DFT results

| Formula | Symmetry | System | Theory | Result |
|---|---|---|---|---|
| WMoRuPt | Pmmm | lattice fixed to that of NbMoRuPt | GGA-PBEsol | EPC constant λ 0.513; electron mean free path (EMFP) at 300 K 7.635 nm |
| AgCu8 | I4/mmm | - | PET-OMAD-S (machine-learned potential) | elastic stiffness constant C44 81.02 GPa; VRH Poisson's ratio 0.354; longitudinal acoustic velocity (polycrystalline average) 4.706 km/s; isotropic aggregate V_S 2.239 km/s; Debye temperature from elastic wave velocities 327.9 K |
| KLi2SbS4 | I-42m | - | GGA-PBEsol | reciprocal of the direction-averaged inverse hole effective mass 2.080 m0; Hill shear modulus 14.31 GPa; E_VRH 36.48 GPa; elastic stiffness constant C11 54.94 GPa; elastic stiffness constant C12 25.02 GPa; elastic stiffness constant C13 17.96 GPa |
| Zr5Zn | P-62m | - | PET-OMAD-S (machine-learned potential) | heat of formation -0.05 eV per atom |